With CCSD(T)//ωB97X-D3(BJ), we obtain for gaseous GeH3(NHtBu) (name: (tert-butylamino)germane) (remark: not checked against measurements) an ionization energy without geometry relaxation of 8.64 eV and an adiabatic ionization energy of 8.08 eV.

With r²SCAN ΔSCF on r²SCAN+rVV10 geometries, we obtain for a C atom (in C4CrO4; bonded to O and Cr; one of 3 alike) of reacted Cr(CO)6 (split into C4CrO4 (on Ir), CO2 (with O from the slab, with no bond to the surface) and CO (on Ir)) on O-covered Ir(111) (0.25 ML, fcc sites, 2×2) (coverage 0.98 per nm²) (remark: its lab check passed, but had no case like this; other products may be lower) a C 1s binding energy (referenced to the Fermi level, calibrated to one measured line) of 285.67 eV.

Calculations on H loss from adsorbed SiH2Cl2 to give SiHCl2* and H* on the Co/Si termination of CoSi(100) after preadsorption of 3.4 CO/nm² (1.17 nm² cell) with rev-vdW-DF2 (remark: this method missed its lab check on clean surfaces' barriers; the clean surface's value is doubtful) yield a ΔEa,app (covered − clean), with gas-phase reference states of -0.09 eV.

With r²SCAN, we obtain for Zn on In's site next to a vacancy of In in bixbyite In2O3 (Ia-3) (in its lowest form at each charge) (remark: not checked against measurements) a relaxation volume of the defect with charge -1, electron chemical potential at the VBM of -2.6 Å³ and a relaxation volume for q = -1, EF at the CBM of -8.0 Å³.

Calculations on an O atom (bonded to 1 Ga and 3 Zn; 3.56 Å from the defect) at interstitial H (charge +1; as a hydroxyl; nearest metals Zn at 2.3 Å, Zn at 2.3 Å, Zn at 2.4 Å, Zn at 2.6 Å and Zn at 2.9 Å) in amorphous Ga-Zn-O with Ga:Zn = 1:5 with r²SCAN (remark: not checked against measurements; a learned potential made the glass; without the cell's charged background, about 0.2 eV higher per unit of positive charge; with the core hole its sign may differ) yield an initial-state O 1s binding energy relative to the average for oxygen in the defect-free film of 0.45 eV and an initial-state contribution to the O 1s binding energy shift, referenced to the same atom with no defect present of 0.15 eV.

With r²SCAN on r²SCAN+rVV10 geometries, we obtain for the reaction Ga-O + H2O → Ga-OH + H-O of one molecule with one Ga-O bond in glassy InGaZnO4 (at one 1.84 Å bond picked as typical, with the attacked Ga bonded to 4 O, and the leaving O to 2 Ga and 1 Zn at angles of 118° and 122° to the bond) (remark: barely checked against measurements; a learned potential made the glass; other bonds change too; probably about 0.2 eV too low, to judge by coupled cluster on molecules; the search is unsure in glasses with a metal; includes the molecule's move from another atom, where it may react more easily; the attacked bond doesn't fully break) an activation energy Ea from the lowest-energy pre-reaction state at the bond of 0.20 eV.

With r²SCAN, we obtain for Sr substituting for Zr paired with Ge substituting for Zr in monoclinic ZrO2 (charge -2) (remark: such values missed their lab check) an initial-state O 1s BE shift vs. pristine bulk (one atom, 1.0 Å from defect center) of -0.70 eV, an initial-state O 1s BE shift vs. pristine bulk (one atom, 2.1 Å from defect center) of -0.06 eV, an initial-state O 1s BE shift vs. pristine bulk (one atom, 2.3 Å from defect center) of -0.06 eV, an initial-state O 1s BE shift vs. pristine bulk (one atom, 2.6 Å from defect center) of -0.67 eV, an initial-state O 1s BE shift vs. pristine bulk (one atom, 3.1 Å from defect center) of -0.26 eV and an initial-state O 1s BE shift vs. pristine bulk (one atom, 3.2 Å from defect center) of -0.54 eV.

With rev-vdW-DF2, we obtain for the band of the Mo-O stretch of O bonded to Mo (one mode per cell) at the reacting site after the step O-MoOCl3* + H2O → O-MoOCl2(OH)* + HCl (earlier: MoOCl4 binds at O-H and loses Cl as HCl) on alpha-cristobalite SiO2 (101) surface carrying 4.9 × 10¹⁴ single silanols/cm² (1.6 nm² cell) (remark: the product may have lower forms) a ⟨d⟩ of the stretching bonds of 1.670 Å.

Calculations on interstitial O near the interface of amorphous HfO2 on amorphous Al2O3 (3.1 Å into the amorphous HfO2 from interface 1, bonded to 2 Hf + 1 O at charge +2, bonded to 3 Hf at charge -2) with HSE (remark: one site in one model; includes a wider rearrangement of the stack; the defect moves or rebonds away from this site; not converged with the cell's size; this method missed its lab check) yield a thermodynamic transition level ε(0/-2) relative to the valence band maximum of amorphous HfO2 of 1.50 eV, a trap depth below the conduction band of amorphous HfO2, 0/-2 transition of 4.05 eV, a thermodynamic transition level ε(0/-2) relative to the valence band maximum of amorphous Al2O3 of 1.67 eV and a trap depth below the conduction band of amorphous Al2O3, 0/-2 transition of 3.77 eV.

With HSE06 on r²SCAN geometries, we obtain for an O atom (bonded to 2 In and 1 Ga; 3.00 Å from the defect) at interstitial H (charge -1; as H on metal; nearest metals In at 1.7 Å, In at 2.1 Å, In at 2.9 Å, Ga at 3.0 Å and In at 3.6 Å) in amorphous In-Ga-O with In:Ga = 3:1 (remark: such values missed their lab check; a learned potential made the glass; usually not the lowest form at this charge; includes a lasting rearrangement of the glass) a ¹⁷O C_Q of 5.13 MHz.

With DD-r²SCAN, we obtain for a H interstitial paired with W substituting for Hf in HfZrO4 (Pc) (net spin 1 μB at charge +2 and 2 μB at charge +1, in a metastable form at charge +2) (remark: the pair isn't bound at some charges) a ΔQ in the one-dimensional configuration coordinate diagram (+2/+1) of 1.33 amu^½ Å and a maximum atomic displacement between charge states +2 and +1 of 0.09 Å.

Calculations on Ge on Y's site next to Hf on Y's site in cubic Y2O3 (Ia-3) (charge -2, on the Y site with 6 O at 2.28 Å and the Y site with 6 O at 2.25 to 2.33 Å) with r²SCAN yield a Bader charge on a single O atom at 1.5 Å from the defect centre of -1.37 e, a Bader charge on a single O atom at 1.9 Å from the defect centre of -1.41 e, an avg. Bader charge (3 O sites, 2.9 Å from defect center) of -1.44 e, an avg. Bader charge (2 Y sites, 2.9 Å from defect center) of 2.21 e, a Bader charge on a single Y atom at 3.2 Å from the defect centre of 2.15 e and a Bader charge on a single O atom at 3.4 Å from the defect centre of -1.44 e.

With TASK on r²SCAN geometries, we obtain for wurtzite CdS (P63mc) with Cl on 2.78% of the S sites (5.5×10²⁰ cm⁻³) (periodic array of neutral dopants, at the undoped r2SCAN+rVV10 lattice, no spin-orbit coupling) (remark: the same calculation in HSE06 missed its lab check) an EF − E_VBM of 3.535 eV, an energy upshift ΔE of the fundamental absorption edge of 0.895 eV, an optical (conductivity) effective mass of electrons of 0.400 m0 and a bare plasma energy of 1.38 eV.

With LAK on r²SCAN geometries, we obtain for an In atom (bonded to 6 O; 3.74 Å from the defect) at two interstitial H from a split H2 (charge 0; as one H on metal and a hydroxyl; the metals nearest to either H are Zn at 1.6 Å, Zn at 2.4 Å, In at 2.5 Å, Zn at 2.6 Å and In at 2.7 Å) in amorphous In-Zn oxide (In:Zn = 2:1) (remark: such values missed their lab check, which had only other elements; a learned potential made the glass) an indium-115 quadrupolar coupling C_Q of 147 MHz.

With TASK, we obtain for oxygen at an interstitial site near the junction of orthorhombic-phase Hf0.5Zr0.5O2(100) and amorphous SiO2 (4.8 Å into the amorphous SiO2 from interface 1, bonded to 2 Si at charge 0, bonded to 2 Si at charge -2) (remark: one site in one model; the defect moves or rebonds away from this site; its depth differs with its charge; the same calculation in HSE06 missed its lab check) a CTL (0/-2) relative to the o-Hf0.5Zr0.5O2 VBM of 2.26 eV.

With r²SCAN, we obtain for Ce substituting for Al in GaAl3P4 (P-43m) (an ordered alloy) an unpaired-spin count for q = +1 of 0.0, an unpaired-spin count for q = 0 of 1 and a m_loc(Ce), q = 0, PAW-sphere projection of 0.93 μB.